{"formula": "Ba2SrZr3O9", "sg": "Cmmm", "xc": "rigid-ion Morse (force field)", "average volume per atom [Å^3/atom]": 14.6}
{"formula": "MgAg2In", "sg": "Fm-3m", "case": "at the lattice parameters of MgAg2Cd", "xc": "r2SCAN", "average nearest-neighbor distance ⟨dNN⟩ [Å]": 2.875, "avg. NN distance at the In site (8 neighbors) [Å]": 2.875}
{"formula": "Sr2TiRuO6", "sg": "P4/mmm", "case": "at 4.5 GPa", "xc": "r2SCAN", "density of states within about 0.2 eV of the Fermi energy [states/eV per atom]": 0.132, "spin polarization around the Fermi energy [%]": -83.82, "highest spin magnetic moment among all atomic sites [Bohr magnetons]": 1.414}
{"formula": "rock-salt CsCl", "sg": "Fm-3m", "experiment": "CsCl (Pm-3m): band gap 8.2 eV", "xc": "PBEsol", "theoretical energy gap [eV]": 4.88}